Calculated properties

tetragonal Lu4ZrAg5 (P4/mmm, tetragonal), on the lattice of Sc4ZrAg5 | GGA-PBEsol | C33 151.1 GPa | C44 61.29 GPa | ν_H 0.365 | longitudinal sound speed in the polycrystalline material 3.982 km s⁻¹ | speed of sound (shear waves, polycrystal) 1.834 km s⁻¹ | Debye temperature from elastic constants 229.2 K
Hf2PtNiSi2 (R3m), on the lattice of Ti2PtNiSi2 | GGA-PBEsol | C33 407.3 GPa | C44 98.28 GPa | ν_H 0.338 | longitudinal sound speed in the polycrystalline material 5.706 km s⁻¹ | speed of sound (shear waves, polycrystal) 2.825 km s⁻¹ | Debye temperature from elastic constants 379.7 K
rhombohedral C6H18B3Cl6N3Ge3 (R3c, rhombohedral) | r2SCAN+D3(BJ) | C33 14.20 GPa | C44 4.27 GPa | ν_H 0.277
tetragonal Cu5Au2Al (I4/mmm, tetragonal), on the lattice of Cu5Zn2Al | r²SCAN | C33 239.1 GPa | C44 107.8 GPa | ν_H 0.376 | longitudinal sound speed in the polycrystalline material 5.063 km s⁻¹ | speed of sound (shear waves, polycrystal) 2.257 km s⁻¹ | Debye temperature from elastic constants 328.9 K
trigonal Cs2CeI6 (P-3m1, trigonal) | GGA-PBEsol | C33 17.56 GPa | C44 1.77 GPa | ν_H 0.336 | longitudinal sound speed in the polycrystalline material 1.811 km s⁻¹ | speed of sound (shear waves, polycrystal) 0.901 km s⁻¹ | Debye temperature from elastic constants 84.93 K
Ti2Ni4CdGa (P4/mmm) | GGA-PBEsol | C33 172.6 GPa | C44 60.68 GPa | ν_H 0.387 | longitudinal sound speed in the polycrystalline material 5.179 km s⁻¹ | speed of sound (shear waves, polycrystal) 2.221 km s⁻¹ | Debye temperature from elastic constants 317.4 K
tetragonal tungsten tetrafluoride (I4/mmm, tetragonal) | rVV10 | C33 53.19 GPa | C44 19.45 GPa | ν_H 0.234
rhombohedral BeCd6Te7 (R3, rhombohedral), on the lattice of BeHg6Te7 | GGA-PBEsol | C33 71.99 GPa | C44 14.80 GPa | ν_H 0.319 | longitudinal sound speed in the polycrystalline material 3.311 km s⁻¹ | speed of sound (shear waves, polycrystal) 1.709 km s⁻¹ | Debye temperature from elastic constants 178.8 K